DFT results

With r2SCAN, we obtain for gold substituting for palladium in scandium palladium aluminum silicide Sc₃Pd₂Al₃Si (space group P31m) (1-in-12 replacement) a N(E) within ~0.4 eV of EF of 0.454 states/eV per atom.
Calculations on Sc₉ZrAl₂ intermetallic (space group P4/mmm) with EV93 yield a N(E) within ~0.4 eV of EF of 1.320 states/eV per atom.